- clean α-Al2O3(0001) surface, surface Al atom (bonded to 5 O; 1.5 Å below the adsorbate-free surface's top heavy atom) beside intact adsorbed BCl3, coverage 0.73 per nm²: r2SCAN ΔSCF on r2SCAN+rVV10 geometries (remark: its lab check passed, but had no case like this; at best metastable, as a reacted form is lower; a bond of the surface opens) Al 2p3/2 relative binding energy (substrate line set to zero) 0.29 eV, initial-state contribution to the Al 2p3/2 core-level shift relative to the substrate peak 0.15 eV, Al 2p3/2 XPS shift due to final-state effects, measured from the substrate's own peak 0.14 eV